First-principles data

According to r²SCAN, a slab cut parallel to the (001) plane of titanium germanide (TiGe) (with a thickness of about 9 Å) has a near-Fermi-level density of states (DOS, window half-width ≈ 0.2 eV) of 0.415 states/eV per atom. According to HSE06, the (100) monoclinic Au-Ag-Sn compound Au3Ag2Sn2 surface [C2/m, #12] (t_film = 9.9 Å) (remark: doubtful) has a near-Fermi-level density of states (DOS, window half-width ≈ 0.2 eV) of 0.291 states/eV per atom. According to TM, the (001) surface of ZrGa2Al3 [C2/c] (15.6 Å film) has a near-Fermi-level density of states (DOS, window half-width ≈ 0.2 eV) of 0.289 states/eV per atom. At the LDA level, trigonal platinum monoboride (PtB) [P-3m1, #164] shows a near-Fermi-level density of states (DOS, window half-width ≈ 0.2 eV) of 0.095 states/eV per atom. According to WC, tetragonal Ti-Co-Ga compound Ti2CoGa [P4/mmm, #123] has a near-Fermi-level density of states (DOS, window half-width ≈ 0.2 eV) of 1.166 states/eV per atom and a Fermi velocity averaged over the Fermi surface of 1.958 10⁵ m/s. According to r²SCAN, the (010) facet of orthorhombic silver tin selenide (Ag2SnSe3) [Imm2, #44] (t_film = 12.6 Å) has a near-Fermi-level density of states (DOS, window half-width ≈ 0.2 eV) of 0.047 states/eV per atom. At the HISS level, the (10-10) hexagonal Eu-Cd-Sn compound EuCdSn surface [P63mc, #186] (t_film = 8.5 Å) (remark: doubtful) shows a near-Fermi-level density of states (DOS, window half-width ≈ 0.2 eV) of 0.364 states/eV per atom. According to r²SCAN, a (110) film of ScHf3Pt2 (about 8 Å thick (on the ordered crystal's own axes), with Li for the outermost Sc) has a near-Fermi-level density of states (DOS, window half-width ≈ 0.2 eV) of 0.742 states/eV per atom.